Task: estimate the optB88-vdW result for Cu2MgGeO4 (I-4, #82) (remark: doubtful: it includes the strain energy of another functional's geometry).
Answer: formation energy -1.54 eV per atom

Q: What does r2SCAN give for ZnMoTi2 (Fm-3m, #225)?
A: The formation energy is -0.18 eV per atom.

Q: What does HSE06 give for As2O2Se (I4/mmm, #139)?
A: The formation energy is -0.34 eV per atom.

Q: What does PBEsol give for gallium orthoniobate (GaNbO4) (F-43m, #216)?
A: The formation energy is -2.29 eV per atom.

Q: What does PBEsol give for Cu5ZrP (P4/mmm, #123)?
A: The formation energy is 0.06 eV per atom.

Q: What does r²SCAN+D3(BJ) give for Zn2Be2SeS3 (C2, #5) (remark: doubtful: it includes the strain energy of another functional's geometry)?
A: The formation energy is -1.07 eV per atom.

Task: estimate the MS0 result for CsRbCa2Sb2 (P4mm).
Answer: formation energy -0.86 eV per atom

Task: estimate the r2SCAN result for Rh3In2S2 (R-3m).
Answer: formation energy -0.63 eV per atom

Task: estimate the PET-OMat-S (machine-learned potential) result for Nb2CaSrB8 (Immm, #71).
Answer: formation energy -0.44 eV per atom

Q: What does PET-OMAD-S (machine-learned potential) give for MoTiZr (P3m1, #156)?
A: The formation energy is 0.00 eV per atom.

Task: estimate the r2SCAN result for Mo5As2P3 (P-6m2).
Answer: formation energy -0.53 eV per atom

Task: estimate the PBEsol result for AlPd2Zr2Sb (I-42d, #122).
Answer: formation energy -0.79 eV per atom